{"compound": "initially clean NiAl(110) after adsorption of 1.1 O atoms per nm²", "system": "reaction 1/2 O2(g) → O(surface), 0.92 nm² surface cell", "method": "r2SCAN+rVV10", "remark": "this method missed its lab check", "mean ΔE_rxn from zero up to this coverage [eV]": -3.28}
{"compound": "Br adsorbed on clean Cu(111), coverage 6.1 nm⁻²", "system": "reaction HBr(g) → Br(surface) + 1/2 H2(g), 0.66 nm² surface cell", "method": "rev-vdW-DF2//r2SCAN+rVV10", "remark": "r2SCAN+rVV10 missed its lab check", "mean ΔE_rxn from zero up to this coverage [eV]": -1.42}